{"compound": "RuTi", "space_group": "Pm-3m, no. 221", "system": "antimony at the titanium position (Sb_Ti), chemical potentials bounded by the elemental phases or spontaneous vacancy formation, competing compounds not considered", "method": "RPBE on r2SCAN geometries", "remark": "not checked against measurements", "heat of solution of bulk antimony at the Ru-rich limit [eV]": -0.31, "heat of solution of bulk antimony at the Ti-rich limit [eV]": 1.17}
{"compound": "a-In-Ga-O (cation ratio In:Ga = 1:5)", "system": "O atom (neighbours Ga at 1.87 Å (which has 4 O), Ga at 1.89 Å (4 O), In at 2.11 Å (5 O); 2.23 Å from the defect) at an O vacancy (charge 0; the missing O was bonded to 3 Ga; nearest metals Ga at 1.5 Å, Ga at 1.6 Å, Ga at 2.3 Å, In at 3.1 Å and Ga at 3.4 Å), broadening of 1 eV, energy axis shifted so the ZnO peak matches experiment", "method": "r2SCAN with a full core hole", "remark": "such values missed their lab check; a learned potential made the glass", "O K-edge XANES peak energy (peak 5 of 5) [eV]": 545.5}
{"compound": "ordered Mg0.5Zn0.5Se", "space_group": "P-4m2, no. 115", "system": "vanadium at the zinc position, ordered alloy", "method": "DD-RSH-CAM", "remark": "this method missed its lab check on levels", "E_ZPL (electron capture, initial charge +1) [eV]": 2.15, "dFC (electron capture, initial charge state +1) [eV]": 0.58, "⟨ħω⟩ (e⁻ capture, initial q = +1) [meV]": 28, "lower-bound estimate of the Huang–Rhys parameter S for electron trapping in charge state +1": 20.8, "classical barrier for nonradiative electron capture in the +1 charge state [eV]": 1.07, "peak emission energy Eem for electron capture at charge +1 (if radiative) [eV]": 1.57}
{"compound": "reaction RhCl(CO)2* → Rh(CO)2* + Cl* on Si-terminated MnP-type RhSi(011) (axes b < a < c) precovered with 7.6 CH3 per nm²", "system": "slab cell with a surface area of 1.58 nm²", "method": "RPBE//rev-vdW-DF2", "remark": "the surface itself rearranges; the layer rearranges into a higher form than its reference, and a lower one may exist; the barrier may be too high, as the path starts above the reactants' lowest state; the search may have missed a lower arrangement of the layer; the reactant is unbound in this method, so this means little", "energy barrier for the surface reaction from the adsorbed initial state [eV]": 0.64}
{"compound": "amorphous In-Zn oxide (In:Zn = 1:1)", "system": "In atom (bonded to 6 O; 3.76 Å from the defect) at an O vacancy (charge +2; the missing O was bonded to 2 In and 2 Zn; nearest metals Zn at 2.4 Å, In at 2.5 Å, Zn at 2.7 Å, In at 2.8 Å and Zn at 2.9 Å)", "method": "DFT (r2SCAN)", "remark": "such values missed their lab check, which had only other elements; a learned potential made the glass; the sign means little, as η is near 1", "¹¹⁵In C_Q [MHz]": -182, "asymmetry parameter of the nuclear quadrupole interaction": 0.95}
{"compound": "amorphous In-Ga-Zn oxide (In:Ga:Zn = 5:1:6)", "system": "O atom (bonded to 3 In and 1 Ga at 1.90 to 2.29 Å), defect-free, quenched sample 6", "method": "LAK on r2SCAN geometries", "remark": "such values missed their lab check; a learned potential made the glass", "¹⁷O NMR quadrupolar coupling parameter C_Q [MHz]": -1.95}
{"compound": "amorphous In-Ga oxide (In:Ga = 2:1)", "system": "In atom (neighbours O at 2.14, 2.15, 2.15, 2.32 and 2.55 Å; H at 1.74 Å; nearest metal Ga at 3.24 Å; 1.74 Å from the defect) at interstitial H (charge -1; as H on metal; nearest metals In at 1.7 Å, In at 2.7 Å, In at 2.9 Å, In at 3.3 Å and In at 3.4 Å)", "method": "r2SCAN ΔSCF", "remark": "not checked against measurements; a learned potential made the glass; usually not the lowest form at this charge; includes a lasting rearrangement of the glass; without the cell's charged background, about 0.2 eV higher per unit of positive charge", "In 3d XPS binding energy shift vs. the mean over In atoms in the defect-free film [eV]": -0.23}
{"compound": "formation of adsorbed 1,5-cyclooctadiene and H* from cyclo[CH2CH2CH2CHCH2CH2CHCH]* on Rh(100)", "system": "cod: 1,5-cyclooctadiene", "method": "rev-vdW-DF2", "remark": "not checked against measurements", "ΔrE for separately adsorbed species [eV]": -0.31}
{"compound": "BN", "space_group": "F-43m", "system": "Mg on B's site next to a vacancy of N, charge +1, spin 1/2, about C3v symmetry, nucleus: B with 4 N at 1.55 to 1.57 Å, 2.58 Å from the atom with the most spin, mean of 3 alike", "method": "r2SCAN on HSE06 geometries", "remark": "in a test radical the isotropic part was over 25% off the all-electron value", "isotropic ¹¹B hyperfine coupling constant [MHz]": 3.69, "dipolar hyperfine coupling T of ¹¹B (A∥ = a_iso + 2T) [MHz]": 0.76}
{"compound": "monoclinic zirconium dioxide", "space_group": "P21/c, no. 14", "system": "chlorine-vacancy pair (Cl_O–Va_O), charge +2, spin 1/2, on the O site with 3 Zr at a mean 2.09 Å and the O site with 3 Zr at a mean 2.09 Å, about C1 symmetry, nucleus: Zr with 6 O at 2.05 to 2.27 Å, with the most spin", "method": "DD-PBE0 on HSE06 geometries", "remark": "hardly checked against measurements for such a metal; much of the isotropic part may be the PAW potential's error; the isotropic part is numerically unsure by about 3 MHz; the orbital term is left out, and may be large; the isotropic part lacks core polarization", "a_iso(⁹¹Zr) [MHz]": -26.0}
{"compound": "ordered GeSe0.25S0.75", "space_group": "P-1, no. 2", "system": "iridium at the germanium position (Ir_Ge), ordered alloy, Wyckoff 2i, site coordination 2 S + 1 Se, d_avg = 2.48 Å", "method": "DD-RSH-CAM", "remark": "a charge may not be stable", "ZPL position for hole capture by a center of charge -1 [eV]": 0.81, "Franck–Condon relaxation energy on hole trapping by the -1 charge state [eV]": 0.31, "mean phonon energy Eph for capture of a hole by the -1 charge state [meV]": 20, "lower bound on the Huang–Rhys factor S for hole capture in charge state -1": 15.5, "classical barrier ΔEb for non-radiative hole capture in the -1 charge state [eV]": 0.20, "emission maximum assuming radiative hole capture by a center of charge -1 [eV]": 0.50}
{"compound": "TiSi2", "space_group": "Cmcm", "system": "Cr migration by the vacancy mechanism, on Ti's site, paired with a vacancy of Ti, axes a < c < b", "method": "RPBE on r2SCAN geometries", "μ(Cr) at the transition state [Bohr magnetons]": 1.28}
{"compound": "a-InGaZnO (In:Ga:Zn = 1:1:4)", "system": "O atom (bonded to 2 Ga and 1 Zn at 1.87 to 2.02 Å), non-defective cell, melt-quench realization 6", "method": "r2SCAN with semicore states", "remark": "such values missed their lab check; a learned potential made the glass", "¹⁷O NMR quadrupolar coupling parameter C_Q [MHz]": 4.49}
{"compound": "gallium nitride (GaN)", "space_group": "P63mc, no. 186", "system": "substitutional Ca on the Ga site at a perfect basal ⟨a⟩ screw dislocation, Burgers vector 1/3⟨11-20⟩, line along ⟨11-20⟩, core structure: shuffle set, in the middle of a six-membered ring, one defect per 12.7 Å of line", "method": "HSE06 on r2SCAN geometries", "remark": "the same calculation in r2SCAN missed its lab check in Si", "binding energy to the dislocation in charge state -1 (positive = attractive) [eV]": 1.76, "binding energy to the dislocation in charge state 0 (positive = attractive) [eV]": 1.99}
{"compound": "uncovered (100) face of Si0.5Ge0.5, reconstructed into asymmetric dimers with primitive (2×2) periodicity", "system": "F atom (in F5W; bonded to W; F-W 1.86 Å) of reacted WF6 (split into F5W (on Ge and Si) and F (on Si)), adsorption density 0.82 nm⁻²", "method": "r2SCAN+rVV10", "remark": "one random arrangement of the alloy; other products may be lower", "height z (z = 0 at the top heavy atom of the adsorbate-free surface) [Å]": 3.0}
{"compound": "the reaction AlClI2* → AlClI* + I* on Al-terminated D023-ZrAl3(110)", "method": "RPBE//rev-vdW-DF2", "remark": "this method puts whole depositions too far uphill", "ΔrE for separately adsorbed species [eV]": -0.26}